Relaxed structures from a DFT study of interstitial N at the Σ5 (310)[001] symmetric tilt grain boundary in fcc Cu; one N atom per 0.20 nm² of boundary, pulled along its normal at 0 K with the lateral lattice held, 40-site bicrystal 3.6 Å across at its narrowest with boundaries 12 Å apart

They can include metastable forms, forms that only their symmetry keeps from distorting, and reference structures, such as a clean host or a free molecule. Many lattices were held, and may come from another functional. Learned potentials proposed many of the starting structures, and made any amorphous part.

A periodic cell (40 Cu and 2 N atoms), relaxed in r2SCAN with the lattice held, which leaves a compressive stress of 4.4 GPa along z:
42
Lattice="3.5824 0 0 0 5.6643 0 0 0 23.312" pbc="T T T"
Cu 0.893 1.032 0.014
Cu 2.684 4.904 0.281
Cu 0.893 3.206 1.182
Cu 2.684 1.535 1.644
Cu 0.893 5.51 2.22
Cu 2.684 3.817 2.781
Cu 0.893 2.084 3.326
Cu 2.684 0.392 3.89
Cu 0.893 4.35 4.421
Cu 2.684 2.636 5.007
Cu 0.893 0.936 5.552
Cu 2.684 4.9 6.101
Cu 0.893 3.203 6.631
Cu 2.684 1.47 7.24
Cu 0.893 5.443 7.781
Cu 2.684 3.771 8.32
Cu 0.892 2.028 8.816
Cu 2.683 0.313 9.513
Cu 0.893 4.256 10.007
Cu 2.683 2.586 10.414
N 2.684 0.972 11.485
Cu 2.684 4.635 11.67
Cu 0.893 0.763 11.937
Cu 2.683 2.46 12.838
Cu 0.892 4.131 13.3
Cu 2.683 0.156 13.876
Cu 0.892 1.849 14.437
Cu 2.683 3.583 14.982
Cu 0.891 5.274 15.547
Cu 2.683 1.316 16.077
Cu 0.891 3.03 16.663
Cu 2.682 4.73 17.208
Cu 0.891 0.766 17.757
Cu 2.683 2.463 18.288
Cu 0.891 4.197 18.896
Cu 2.682 0.224 19.438
Cu 0.891 1.895 19.976
Cu 2.683 3.639 20.472
Cu 0.891 5.354 21.169
Cu 2.683 1.41 21.664
Cu 0.892 3.08 22.069
N 0.893 4.694 23.141

A periodic cell (40 Cu and 2 N atoms), relaxed in r2SCAN with the lattice held, which leaves a tensile stress of 1.3 GPa along z:
42
Lattice="3.5824 0 0 0 5.6643 0 0 0 24.0113" pbc="T T T"
Cu 0.892 0.964 0.019
Cu 2.684 4.835 0.292
Cu 0.892 3.153 1.211
Cu 2.683 1.475 1.712
Cu 0.892 5.466 2.301
Cu 2.683 3.777 2.868
Cu 0.892 2.058 3.422
Cu 2.683 0.366 4.015
Cu 0.892 4.333 4.558
Cu 2.683 2.629 5.159
Cu 0.892 0.938 5.718
Cu 2.683 4.911 6.29
Cu 0.892 3.224 6.83
Cu 2.683 1.5 7.455
Cu 0.892 5.483 8.016
Cu 2.683 3.812 8.576
Cu 0.892 2.08 9.068
Cu 2.683 0.369 9.803
Cu 0.892 4.316 10.289
Cu 2.682 2.645 10.732
N 2.684 1.038 11.82
Cu 2.683 4.698 12.024
Cu 0.893 0.827 12.296
Cu 2.683 2.508 13.217
Cu 0.892 4.187 13.718
Cu 2.683 0.196 14.306
Cu 0.892 1.884 14.874
Cu 2.683 3.603 15.428
Cu 0.892 5.295 16.02
Cu 2.683 1.328 16.564
Cu 0.892 3.032 17.164
Cu 2.683 4.723 17.724
Cu 0.892 0.75 18.296
Cu 2.683 2.437 18.835
Cu 0.891 4.161 19.46
Cu 2.683 0.179 20.022
Cu 0.892 1.849 20.581
Cu 2.683 3.581 21.074
Cu 0.892 5.292 21.809
Cu 2.683 1.346 22.294
Cu 0.891 3.016 22.737
N 0.893 4.623 23.826

A periodic cell (40 Cu and 2 N atoms), relaxed in r2SCAN with the lattice held, which leaves a tensile stress of 6.3 GPa along z:
42
Lattice="3.5824 0 0 0 5.6643 0 0 0 24.7107" pbc="T T T"
Cu 0.895 0.92 0.013
Cu 2.685 4.785 0.302
Cu 0.892 3.114 1.241
Cu 2.683 1.428 1.779
Cu 0.891 5.431 2.382
Cu 2.682 3.743 2.956
Cu 0.891 2.035 3.518
Cu 2.682 0.342 4.136
Cu 0.891 4.313 4.693
Cu 2.682 2.618 5.307
Cu 0.891 0.933 5.881
Cu 2.682 4.911 6.473
Cu 0.891 3.232 7.023
Cu 2.682 1.517 7.662
Cu 0.891 5.503 8.241
Cu 2.683 3.831 8.826
Cu 0.892 2.109 9.316
Cu 2.684 0.404 10.077
Cu 0.893 4.352 10.558
Cu 2.684 2.68 11.048
N 2.688 1.095 12.174
Cu 2.688 4.751 12.367
Cu 0.898 0.885 12.661
Cu 2.69 2.557 13.598
Cu 0.899 4.243 14.135
Cu 2.691 0.24 14.737
Cu 0.9 1.928 15.312
Cu 2.691 3.636 15.874
Cu 0.9 5.329 16.492
Cu 2.691 1.358 17.048
Cu 0.9 3.054 17.663
Cu 2.691 4.739 18.237
Cu 0.9 0.76 18.828
Cu 2.691 2.44 19.378
Cu 0.899 4.155 20.018
Cu 2.69 0.168 20.596
Cu 0.899 1.839 21.181
Cu 2.69 3.561 21.671
Cu 0.898 5.267 22.435
Cu 2.689 1.319 22.913
Cu 0.898 2.99 23.402
N 0.894 4.576 24.526

A periodic cell (40 Cu and 2 N atoms), relaxed in r2SCAN with the lattice held, which leaves a tensile stress of 8.8 GPa along z:
42
Lattice="3.5824 0 0 0 5.6643 0 0 0 25.41" pbc="T T T"
N 0.894 4.485 0.099
Cu 2.685 4.675 0.482
Cu 0.888 2.912 1.321
Cu 2.679 1.259 1.868
Cu 0.887 5.259 2.45
Cu 2.677 3.557 3.073
Cu 0.885 1.85 3.634
Cu 2.675 0.163 4.252
Cu 0.884 4.146 4.824
Cu 2.674 2.455 5.447
Cu 0.883 0.768 6.027
Cu 2.674 4.746 6.639
Cu 0.883 3.074 7.203
Cu 2.674 1.379 7.821
Cu 0.884 5.34 8.402
Cu 2.676 3.644 9.063
Cu 0.885 1.954 9.557
Cu 2.676 0.267 10.158
Cu 0.888 4.242 10.781
Cu 2.679 2.545 11.393
Cu 2.687 4.851 12.567
N 2.692 1.188 12.806
Cu 0.901 0.998 13.19
Cu 2.697 2.762 14.028
Cu 0.906 4.415 14.575
Cu 2.698 0.414 15.157
Cu 0.907 2.115 15.78
Cu 2.699 3.823 16.341
Cu 0.908 5.509 16.959
Cu 2.7 1.526 17.531
Cu 0.909 3.217 18.154
Cu 2.701 4.904 18.734
Cu 0.909 0.926 19.346
Cu 2.701 2.597 19.91
Cu 0.909 4.293 20.527
Cu 2.7 0.331 21.108
Cu 0.908 2.026 21.769
Cu 2.699 3.717 22.263
Cu 0.907 5.405 22.865
Cu 2.697 1.429 23.487
Cu 0.906 3.127 24.098
Cu 0.898 0.822 25.274

A periodic cell (40 Cu and 2 N atoms), relaxed in r2SCAN with the lattice held, which leaves a tensile stress of 11.5 GPa along z:
42
Lattice="3.5824 0 0 0 5.6643 0 0 0 26.1094" pbc="T T T"
N 0.897 4.428 0.177
Cu 2.689 4.616 0.573
Cu 0.893 2.83 1.376
Cu 2.683 1.181 1.981
Cu 0.891 5.175 2.564
Cu 2.682 3.477 3.18
Cu 0.89 1.778 3.749
Cu 2.681 0.087 4.387
Cu 0.89 4.071 4.971
Cu 2.681 2.388 5.601
Cu 0.89 0.703 6.188
Cu 2.682 4.682 6.817
Cu 0.891 3.012 7.393
Cu 2.682 1.324 8.011
Cu 0.892 5.281 8.598
Cu 2.684 3.58 9.297
Cu 0.893 1.902 9.794
Cu 2.685 0.219 10.362
Cu 0.896 4.203 11.019
Cu 2.689 2.506 11.716
Cu 2.695 4.925 12.822
N 2.698 1.243 13.232
Cu 0.907 1.055 13.628
Cu 2.701 2.841 14.431
Cu 0.91 4.489 15.035
Cu 2.702 0.495 15.619
Cu 0.91 2.193 16.235
Cu 2.702 3.893 16.804
Cu 0.91 5.583 17.441
Cu 2.701 1.599 18.025
Cu 0.91 3.283 18.655
Cu 2.701 4.968 19.242
Cu 0.909 0.989 19.87
Cu 2.7 2.659 20.447
Cu 0.909 4.347 21.065
Cu 2.7 0.39 21.652
Cu 0.908 2.091 22.351
Cu 2.699 3.769 22.847
Cu 0.908 5.452 23.416
Cu 2.698 1.468 24.073
Cu 0.906 3.165 24.77
Cu 0.902 0.746 25.876

A periodic cell (40 Cu and 2 N atoms), relaxed in r2SCAN with the lattice held, which leaves a tensile stress of 12.8 GPa along z:
42
Lattice="3.5824 0 0 0 5.6643 0 0 0 26.8088" pbc="T T T"
N 0.901 4.383 0.207
Cu 2.692 4.593 0.642
Cu 0.892 2.82 1.469
Cu 2.68 1.154 2.154
Cu 0.888 5.146 2.716
Cu 2.679 3.454 3.302
Cu 0.886 1.762 3.89
Cu 2.676 0.059 4.544
Cu 0.885 4.043 5.134
Cu 2.676 2.365 5.765
Cu 0.884 0.682 6.353
Cu 2.676 4.66 6.991
Cu 0.884 2.99 7.581
Cu 2.675 1.306 8.196
Cu 0.885 5.26 8.783
Cu 2.677 3.553 9.511
Cu 0.885 1.886 10.008
Cu 2.677 0.207 10.545
Cu 0.888 4.186 11.233
Cu 2.683 2.494 12.033
Cu 2.688 5.044 12.972
N 2.696 1.288 13.612
Cu 0.905 1.078 14.048
Cu 2.702 2.852 14.873
Cu 0.914 4.517 15.556
Cu 2.706 0.526 16.119
Cu 0.914 2.218 16.706
Cu 2.706 3.909 17.293
Cu 0.916 5.613 17.946
Cu 2.707 1.628 18.537
Cu 0.916 3.306 19.168
Cu 2.708 4.989 19.755
Cu 0.917 1.011 20.393
Cu 2.708 2.681 20.984
Cu 0.917 4.366 21.598
Cu 2.708 0.412 22.185
Cu 0.916 2.119 22.914
Cu 2.707 3.785 23.411
Cu 0.916 5.464 23.947
Cu 2.706 1.484 24.636
Cu 0.913 3.177 25.436
Cu 0.91 0.626 26.373

A periodic cell (40 Cu and 2 N atoms), relaxed in r2SCAN with the lattice held, which leaves a tensile stress of 12.1 GPa along z:
42
Lattice="3.5824 0 0 0 5.6643 0 0 0 26.9836" pbc="T T T"
N 0.896 4.345 0.194
Cu 2.687 4.58 0.649
Cu 0.887 2.882 1.562
Cu 2.674 1.19 2.246
Cu 0.882 5.191 2.793
Cu 2.673 3.5 3.361
Cu 0.881 1.808 3.955
Cu 2.671 0.097 4.61
Cu 0.88 4.081 5.195
Cu 2.67 2.406 5.82
Cu 0.879 0.724 6.401
Cu 2.67 4.698 7.041
Cu 0.879 3.027 7.633
Cu 2.671 1.346 8.235
Cu 0.88 5.298 8.815
Cu 2.672 3.586 9.552
Cu 0.881 1.924 10.054
Cu 2.672 0.248 10.552
Cu 0.884 4.222 11.263
Cu 2.677 2.516 12.09
Cu 2.682 5.148 12.926
N 2.692 1.322 13.685
Cu 0.901 1.088 14.139
Cu 2.701 2.793 15.043
Cu 0.912 4.483 15.726
Cu 2.704 0.483 16.275
Cu 0.913 2.174 16.846
Cu 2.705 3.866 17.437
Cu 0.914 5.575 18.092
Cu 2.706 1.591 18.678
Cu 0.915 3.266 19.304
Cu 2.706 4.948 19.884
Cu 0.915 0.974 20.524
Cu 2.707 2.644 21.117
Cu 0.915 4.325 21.718
Cu 2.706 0.373 22.299
Cu 0.914 2.084 23.036
Cu 2.706 3.746 23.538
Cu 0.914 5.422 24.034
Cu 2.703 1.448 24.747
Cu 0.91 3.154 25.579
Cu 0.906 0.513 26.406

A periodic cell (40 Cu and 2 N atoms), relaxed in PBEsol with the lattice held, which leaves a compressive stress of 4.3 GPa along z:
42
Lattice="3.5692 0 0 0 5.6434 0 0 0 23.2259" pbc="T T T"
Cu 0.893 1.012 0.008
Cu 2.678 4.87 0.263
Cu 0.893 3.191 1.166
Cu 2.678 1.524 1.623
Cu 0.893 5.482 2.2
Cu 2.678 3.798 2.759
Cu 0.893 2.071 3.304
Cu 2.678 0.387 3.865
Cu 0.893 4.33 4.397
Cu 2.678 2.623 4.979
Cu 0.893 0.93 5.523
Cu 2.678 4.88 6.07
Cu 0.893 3.188 6.603
Cu 2.678 1.464 7.206
Cu 0.893 5.422 7.747
Cu 2.678 3.757 8.283
Cu 0.893 2.018 8.786
Cu 2.678 0.314 9.474
Cu 0.893 4.249 9.97
Cu 2.678 2.581 10.372
N 2.678 0.97 11.426
Cu 2.678 4.625 11.621
Cu 0.893 0.767 11.877
Cu 2.678 2.446 12.779
Cu 0.893 4.113 13.236
Cu 2.678 0.155 13.813
Cu 0.893 1.839 14.372
Cu 2.678 3.566 14.917
Cu 0.893 5.249 15.478
Cu 2.678 1.307 16.01
Cu 0.893 3.013 16.592
Cu 2.678 4.707 17.136
Cu 0.893 0.757 17.684
Cu 2.678 2.449 18.217
Cu 0.893 4.173 18.819
Cu 2.678 0.215 19.359
Cu 0.893 1.88 19.896
Cu 2.678 3.619 20.399
Cu 0.893 5.322 21.087
Cu 2.678 1.388 21.583
Cu 0.893 3.056 21.985
N 0.894 4.667 23.039

A periodic cell (40 Cu and 2 N atoms), relaxed in PBEsol with the lattice held, which leaves a tensile stress of 1.7 GPa along z:
42
Lattice="3.5692 0 0 0 5.6434 0 0 0 23.9227" pbc="T T T"
Cu 0.885 0.95 0.013
Cu 2.67 4.811 0.277
Cu 0.885 3.146 1.192
Cu 2.67 1.471 1.69
Cu 0.885 5.445 2.279
Cu 2.67 3.765 2.844
Cu 0.885 2.053 3.398
Cu 2.67 0.368 3.987
Cu 0.885 4.319 4.532
Cu 2.67 2.623 5.128
Cu 0.885 0.939 5.688
Cu 2.67 4.897 6.257
Cu 0.885 3.215 6.799
Cu 2.67 1.5 7.419
Cu 0.885 5.467 7.979
Cu 2.67 3.804 8.537
Cu 0.885 2.078 9.035
Cu 2.67 0.376 9.762
Cu 0.885 4.314 10.251
Cu 2.67 2.644 10.687
N 2.67 1.039 11.756
Cu 2.67 4.692 11.974
Cu 0.885 0.832 12.24
Cu 2.67 2.495 13.153
Cu 0.885 4.17 13.651
Cu 2.67 0.196 14.241
Cu 0.885 1.876 14.805
Cu 2.669 3.588 15.36
Cu 0.885 5.273 15.948
Cu 2.669 1.322 16.493
Cu 0.885 3.018 17.09
Cu 2.669 4.702 17.649
Cu 0.885 0.744 18.218
Cu 2.669 2.426 18.76
Cu 0.885 4.141 19.38
Cu 2.67 0.173 19.94
Cu 0.885 1.837 20.498
Cu 2.67 3.563 20.996
Cu 0.885 5.265 21.724
Cu 2.67 1.327 22.212
Cu 0.885 2.997 22.648
N 0.885 4.602 23.718

A periodic cell (40 Cu and 2 N atoms), relaxed in PBEsol with the lattice held, which leaves a tensile stress of 6.8 GPa along z:
42
Lattice="3.5692 0 0 0 5.6434 0 0 0 24.6194" pbc="T T T"
Cu 0.883 0.905 0.012
Cu 2.668 4.763 0.295
Cu 0.883 3.109 1.224
Cu 2.668 1.427 1.759
Cu 0.883 5.413 2.362
Cu 2.668 3.734 2.934
Cu 0.883 2.032 3.496
Cu 2.668 0.347 4.112
Cu 0.883 4.302 4.669
Cu 2.668 2.613 5.279
Cu 0.883 0.934 5.854
Cu 2.668 4.897 6.444
Cu 0.883 3.222 6.995
Cu 2.668 1.514 7.629
Cu 0.883 5.485 8.208
Cu 2.668 3.821 8.79
Cu 0.883 2.104 9.284
Cu 2.668 0.405 10.045
Cu 0.884 4.343 10.526
Cu 2.668 2.672 11.004
N 2.669 1.081 12.101
Cu 2.668 4.729 12.323
Cu 0.884 0.871 12.6
Cu 2.668 2.524 13.533
Cu 0.884 4.206 14.069
Cu 2.669 0.221 14.672
Cu 0.884 1.9 15.244
Cu 2.668 3.601 15.806
Cu 0.884 5.287 16.422
Cu 2.668 1.332 16.979
Cu 0.884 3.021 17.589
Cu 2.668 4.7 18.163
Cu 0.884 0.737 18.754
Cu 2.668 2.413 19.305
Cu 0.884 4.12 19.939
Cu 2.668 0.15 20.518
Cu 0.884 1.814 21.1
Cu 2.668 3.531 21.593
Cu 0.883 5.23 22.354
Cu 2.668 1.292 22.835
Cu 0.884 2.965 23.313
N 0.884 4.554 24.412

A periodic cell (40 Cu and 2 N atoms), relaxed in PBEsol with the lattice held, which leaves a tensile stress of 9.7 GPa along z:
42
Lattice="3.5692 0 0 0 5.6434 0 0 0 25.3162" pbc="T T T"
N 0.883 4.469 0.035
Cu 2.667 4.665 0.445
Cu 0.882 2.935 1.298
Cu 2.667 1.273 1.838
Cu 0.882 5.261 2.429
Cu 2.667 3.57 3.044
Cu 0.882 1.869 3.606
Cu 2.667 0.188 4.225
Cu 0.882 4.153 4.797
Cu 2.667 2.468 5.418
Cu 0.882 0.787 5.998
Cu 2.667 4.751 6.609
Cu 0.882 3.083 7.172
Cu 2.667 1.393 7.792
Cu 0.882 5.342 8.374
Cu 2.667 3.657 9.026
Cu 0.882 1.969 9.522
Cu 2.667 0.286 10.143
Cu 0.882 4.246 10.75
Cu 2.666 2.546 11.343
Cu 2.667 4.809 12.545
N 2.667 1.159 12.7
Cu 0.882 0.965 13.11
Cu 2.667 2.697 13.957
Cu 0.882 4.357 14.498
Cu 2.667 0.369 15.089
Cu 0.882 2.06 15.705
Cu 2.667 3.76 16.266
Cu 0.882 5.44 16.885
Cu 2.667 1.475 17.457
Cu 0.882 3.159 18.078
Cu 2.667 4.84 18.659
Cu 0.882 0.876 19.269
Cu 2.667 2.543 19.833
Cu 0.882 4.233 20.453
Cu 2.667 0.283 21.035
Cu 0.882 1.967 21.686
Cu 2.667 3.657 22.182
Cu 0.882 5.339 22.807
Cu 2.667 1.379 23.411
Cu 0.882 3.077 24
Cu 0.883 0.821 25.207

A periodic cell (40 Cu and 2 N atoms), relaxed in PBEsol with the lattice held, which leaves a tensile stress of 12.4 GPa along z:
42
Lattice="3.5692 0 0 0 5.6434 0 0 0 26.013" pbc="T T T"
N 0.886 4.413 0.128
Cu 2.67 4.603 0.545
Cu 0.885 2.847 1.352
Cu 2.67 1.192 1.935
Cu 0.886 5.175 2.535
Cu 2.67 3.484 3.147
Cu 0.885 1.789 3.716
Cu 2.67 0.107 4.352
Cu 0.885 4.072 4.937
Cu 2.67 2.394 5.564
Cu 0.885 0.714 6.154
Cu 2.67 4.679 6.779
Cu 0.885 3.014 7.356
Cu 2.67 1.331 7.976
Cu 0.885 5.275 8.565
Cu 2.67 3.584 9.255
Cu 0.886 1.909 9.754
Cu 2.67 0.229 10.335
Cu 0.886 4.198 10.985
Cu 2.67 2.497 11.662
Cu 2.671 4.876 12.81
N 2.67 1.214 13.135
Cu 0.886 1.024 13.55
Cu 2.671 2.779 14.358
Cu 0.886 4.436 14.942
Cu 2.671 0.452 15.544
Cu 0.886 2.144 16.155
Cu 2.671 3.838 16.723
Cu 0.886 5.52 17.359
Cu 2.67 1.555 17.945
Cu 0.886 3.233 18.572
Cu 2.671 4.912 19.161
Cu 0.886 0.947 19.786
Cu 2.671 2.613 20.364
Cu 0.886 4.296 20.984
Cu 2.67 0.352 21.573
Cu 0.886 2.043 22.263
Cu 2.67 3.718 22.761
Cu 0.886 5.397 23.343
Cu 2.67 1.428 23.993
Cu 0.886 3.129 24.668
Cu 0.886 0.751 25.819

A periodic cell (40 Cu and 2 N atoms), relaxed in PBEsol with the lattice held, which leaves a tensile stress of 14.3 GPa along z:
42
Lattice="3.5692 0 0 0 5.6434 0 0 0 26.7098" pbc="T T T"
N 0.886 4.368 0.172
Cu 2.67 4.568 0.618
Cu 0.886 2.803 1.414
Cu 2.67 1.141 2.067
Cu 0.885 5.117 2.668
Cu 2.67 3.429 3.256
Cu 0.885 1.743 3.839
Cu 2.67 0.053 4.492
Cu 0.885 4.016 5.088
Cu 2.669 2.343 5.72
Cu 0.885 0.665 6.314
Cu 2.67 4.629 6.949
Cu 0.885 2.963 7.542
Cu 2.67 1.283 8.164
Cu 0.885 5.225 8.757
Cu 2.669 3.53 9.472
Cu 0.885 1.864 9.976
Cu 2.67 0.186 10.538
Cu 0.885 4.154 11.21
Cu 2.67 2.456 11.974
Cu 2.67 4.949 13.027
N 2.671 1.249 13.526
Cu 0.886 1.052 13.975
Cu 2.671 2.815 14.768
Cu 0.887 4.477 15.422
Cu 2.671 0.501 16.023
Cu 0.887 2.189 16.609
Cu 2.672 3.874 17.193
Cu 0.887 5.565 17.847
Cu 2.671 1.601 18.442
Cu 0.887 3.275 19.075
Cu 2.671 4.953 19.669
Cu 0.887 0.989 20.304
Cu 2.672 2.655 20.897
Cu 0.887 4.334 21.518
Cu 2.671 0.393 22.111
Cu 0.887 2.088 22.827
Cu 2.671 3.755 23.33
Cu 0.886 5.432 23.893
Cu 2.671 1.463 24.564
Cu 0.886 3.161 25.33
Cu 0.886 0.67 26.381

A periodic cell (40 Cu and 2 N atoms), relaxed in PBEsol with the lattice held, which leaves a tensile stress of 13.9 GPa along z:
42
Lattice="3.5692 0 0 0 5.6434 0 0 0 27.0581" pbc="T T T"
N 0.886 4.329 0.183
Cu 2.67 4.562 0.659
Cu 0.886 2.85 1.522
Cu 2.67 1.162 2.208
Cu 0.886 5.144 2.776
Cu 2.67 3.459 3.344
Cu 0.885 1.775 3.94
Cu 2.67 0.074 4.594
Cu 0.886 4.039 5.187
Cu 2.671 2.369 5.816
Cu 0.886 0.691 6.402
Cu 2.671 4.652 7.039
Cu 0.886 2.984 7.638
Cu 2.67 1.308 8.246
Cu 0.885 5.248 8.832
Cu 2.67 3.547 9.561
Cu 0.886 1.888 10.071
Cu 2.67 0.215 10.589
Cu 0.885 4.174 11.289
Cu 2.67 2.464 12.122
Cu 2.669 5.088 12.996
N 2.67 1.292 13.712
Cu 0.885 1.058 14.19
Cu 2.669 2.769 15.056
Cu 0.885 4.457 15.743
Cu 2.67 0.475 16.309
Cu 0.885 2.16 16.877
Cu 2.669 3.844 17.473
Cu 0.885 5.545 18.128
Cu 2.669 1.58 18.721
Cu 0.885 3.25 19.349
Cu 2.67 4.928 19.936
Cu 0.885 0.967 20.573
Cu 2.669 2.635 21.172
Cu 0.885 4.312 21.781
Cu 2.67 0.373 22.366
Cu 0.885 2.073 23.096
Cu 2.67 3.732 23.606
Cu 0.885 5.406 24.124
Cu 2.67 1.446 24.823
Cu 0.886 3.155 25.654
Cu 0.885 0.537 26.532

A periodic cell (40 Cu and 2 N atoms), relaxed in PBEsol with the lattice held, which leaves a tensile stress of 14.5 GPa along z:
42
Lattice="3.5692 0 0 0 5.6434 0 0 0 26.884" pbc="T T T"
N 0.88 4.356 0.179
Cu 2.665 4.566 0.637
Cu 0.88 2.812 1.449
Cu 2.665 1.14 2.124
Cu 0.88 5.117 2.717
Cu 2.665 3.431 3.293
Cu 0.88 1.746 3.883
Cu 2.665 0.052 4.539
Cu 0.88 4.015 5.135
Cu 2.665 2.343 5.767
Cu 0.88 0.665 6.361
Cu 2.665 4.629 6.998
Cu 0.881 2.962 7.594
Cu 2.665 1.283 8.213
Cu 0.881 5.224 8.805
Cu 2.665 3.526 9.526
Cu 0.88 1.863 10.032
Cu 2.665 0.186 10.585
Cu 0.88 4.151 11.263
Cu 2.664 2.453 12.055
Cu 2.665 4.98 13.054
N 2.664 1.258 13.62
Cu 0.879 1.05 14.076
Cu 2.663 2.81 14.881
Cu 0.879 4.477 15.554
Cu 2.663 0.502 16.146
Cu 0.879 2.188 16.726
Cu 2.664 3.872 17.315
Cu 0.879 5.566 17.97
Cu 2.664 1.603 18.566
Cu 0.879 3.274 19.199
Cu 2.664 4.953 19.793
Cu 0.879 0.99 20.43
Cu 2.663 2.657 21.026
Cu 0.879 4.336 21.645
Cu 2.664 0.394 22.237
Cu 0.879 2.091 22.958
Cu 2.664 3.755 23.465
Cu 0.879 5.431 24.015
Cu 2.664 1.467 24.695
Cu 0.879 3.164 25.494
Cu 0.88 0.627 26.479

A periodic cell (40 Cu and 2 N atoms), relaxed in RPBE with the lattice held, which leaves a compressive stress of 3.2 GPa along z:
42
Lattice="3.6793 0 0 0 5.8176 0 0 0 23.9425" pbc="T T T"
Cu 0.917 1.04 0.015
Cu 2.757 5.013 0.222
Cu 0.918 3.29 1.208
Cu 2.757 1.568 1.683
Cu 0.918 5.65 2.279
Cu 2.757 3.913 2.853
Cu 0.917 2.133 3.407
Cu 2.757 0.396 3.993
Cu 0.917 4.459 4.538
Cu 2.757 2.7 5.14
Cu 0.917 0.956 5.699
Cu 2.757 5.025 6.266
Cu 0.917 3.284 6.811
Cu 2.757 1.504 7.435
Cu 0.917 5.585 7.991
Cu 2.757 3.867 8.549
Cu 0.917 2.078 9.055
Cu 2.757 0.318 9.773
Cu 0.917 4.364 10.277
Cu 2.757 2.653 10.701
N 2.757 1.001 11.796
Cu 2.757 4.768 11.986
Cu 0.917 0.795 12.194
Cu 2.756 2.518 13.18
Cu 0.917 4.24 13.654
Cu 2.756 0.158 14.25
Cu 0.917 1.895 14.825
Cu 2.756 3.675 15.378
Cu 0.916 5.413 15.964
Cu 2.756 1.349 16.509
Cu 0.916 3.109 17.111
Cu 2.756 4.852 17.67
Cu 0.917 0.783 18.237
Cu 2.756 2.524 18.782
Cu 0.917 4.304 19.407
Cu 2.756 0.223 19.963
Cu 0.917 1.941 20.52
Cu 2.757 3.73 21.026
Cu 0.917 5.489 21.745
Cu 2.756 1.443 22.248
Cu 0.917 3.155 22.672
N 0.917 4.807 23.766

A periodic cell (40 Cu and 2 N atoms), relaxed in RPBE with the lattice held, which leaves a tensile stress of 1.2 GPa along z:
42
Lattice="3.6793 0 0 0 5.8176 0 0 0 24.6608" pbc="T T T"
Cu 0.915 0.975 0.019
Cu 2.755 4.946 0.221
Cu 0.915 3.243 1.236
Cu 2.755 1.513 1.752
Cu 0.915 5.612 2.363
Cu 2.755 3.878 2.943
Cu 0.915 2.114 3.504
Cu 2.755 0.375 4.12
Cu 0.915 4.447 4.677
Cu 2.755 2.697 5.294
Cu 0.915 0.962 5.868
Cu 2.755 5.039 6.458
Cu 0.915 3.307 7.012
Cu 2.755 1.537 7.654
Cu 0.915 5.628 8.23
Cu 2.755 3.91 8.81
Cu 0.915 2.133 9.313
Cu 2.755 0.377 10.067
Cu 0.915 4.427 10.563
Cu 2.755 2.714 11.027
N 2.755 1.072 12.14
Cu 2.754 4.836 12.349
Cu 0.915 0.864 12.557
Cu 2.754 2.567 13.567
Cu 0.915 4.298 14.083
Cu 2.754 0.199 14.694
Cu 0.914 1.933 15.273
Cu 2.754 3.697 15.835
Cu 0.914 5.436 16.45
Cu 2.754 1.364 17.008
Cu 0.914 3.114 17.625
Cu 2.754 4.849 18.199
Cu 0.914 0.772 18.789
Cu 2.754 2.503 19.343
Cu 0.914 4.273 19.985
Cu 2.754 0.183 20.56
Cu 0.914 1.901 21.14
Cu 2.754 3.678 21.644
Cu 0.915 5.433 22.397
Cu 2.754 1.383 22.893
Cu 0.914 3.096 23.358
N 0.915 4.739 24.469

A periodic cell (40 Cu and 2 N atoms), relaxed in RPBE with the lattice held, which leaves a tensile stress of 4.9 GPa along z:
42
Lattice="3.6793 0 0 0 5.8176 0 0 0 25.3791" pbc="T T T"
Cu 0.919 0.924 0.013
Cu 2.758 4.89 0.214
Cu 0.919 3.203 1.268
Cu 2.758 1.465 1.822
Cu 0.919 5.577 2.449
Cu 2.758 3.843 3.037
Cu 0.919 2.09 3.601
Cu 2.758 0.351 4.245
Cu 0.919 4.426 4.816
Cu 2.758 2.684 5.447
Cu 0.919 0.955 6.036
Cu 2.758 5.038 6.646
Cu 0.919 3.313 7.211
Cu 2.759 1.552 7.866
Cu 0.919 5.646 8.46
Cu 2.759 3.927 9.066
Cu 0.919 2.16 9.566
Cu 2.759 0.407 10.344
Cu 0.919 4.462 10.841
Cu 2.759 2.746 11.349
N 2.76 1.126 12.497
Cu 2.759 4.883 12.707
Cu 0.92 0.917 12.894
Cu 2.76 2.602 13.956
Cu 0.92 4.341 14.512
Cu 2.759 0.23 15.14
Cu 0.92 1.964 15.726
Cu 2.759 3.717 16.29
Cu 0.919 5.457 16.935
Cu 2.759 1.382 17.506
Cu 0.919 3.124 18.136
Cu 2.759 4.853 18.725
Cu 0.919 0.771 19.336
Cu 2.759 2.496 19.901
Cu 0.919 4.257 20.555
Cu 2.759 0.165 21.148
Cu 0.919 1.884 21.756
Cu 2.759 3.65 22.256
Cu 0.92 5.403 23.03
Cu 2.759 1.348 23.529
Cu 0.919 3.065 24.039
N 0.919 4.682 25.192

A periodic cell (40 Cu and 2 N atoms), relaxed in RPBE with the lattice held, which leaves a tensile stress of 6.7 GPa along z:
42
Lattice="3.6793 0 0 0 5.8176 0 0 0 26.0973" pbc="T T T"
N 0.915 4.588 0.122
Cu 2.755 4.775 0.467
Cu 0.916 2.982 1.356
Cu 2.755 1.279 1.919
Cu 0.916 5.384 2.514
Cu 2.756 3.635 3.158
Cu 0.916 1.881 3.722
Cu 2.756 0.148 4.361
Cu 0.916 4.237 4.949
Cu 2.756 2.499 5.589
Cu 0.916 0.766 6.182
Cu 2.756 4.849 6.812
Cu 0.916 3.131 7.392
Cu 2.756 1.391 8.023
Cu 0.916 5.455 8.617
Cu 2.756 3.71 9.308
Cu 0.916 1.979 9.811
Cu 2.756 0.243 10.408
Cu 0.916 4.335 11.065
Cu 2.756 2.588 11.709
Cu 2.756 4.995 12.908
N 2.755 1.224 13.169
Cu 0.916 1.036 13.511
Cu 2.756 2.829 14.404
Cu 0.916 4.532 14.965
Cu 2.756 0.428 15.561
Cu 0.916 2.177 16.206
Cu 2.756 3.932 16.77
Cu 0.916 5.665 17.408
Cu 2.756 1.576 17.996
Cu 0.916 3.315 18.637
Cu 2.756 5.047 19.23
Cu 0.916 0.965 19.86
Cu 2.756 2.683 20.439
Cu 0.916 4.423 21.071
Cu 2.756 0.359 21.664
Cu 0.916 2.104 22.355
Cu 2.756 3.836 22.859
Cu 0.916 5.571 23.454
Cu 2.756 1.48 24.111
Cu 0.916 3.226 24.758
Cu 0.916 0.816 25.954
